First-principles data

Pt(111) (clean surface), surface Pt atom (bonded to 9 Pt, and to C of the adsorbate; 0.1 Å above the adsorbate-free surface's top heavy atom; one of 5 alike) beside the adsorbed product of the step Co(C5H5)(CO)* → Co(C5H5)* + CO* (earlier: CoCp(CO)2 dissociates at its bond to CO), coverage 0.94 per nm²; r2SCAN+rVV10 (remark: the program warned about the relaxation's electronic state; the product may have lower forms); smallest bonded Pt–Pt distance 2.72 Å; Pt-Pt bond length (max) 2.88 Å; r(Pt_surf–C_ads) 2.09 Å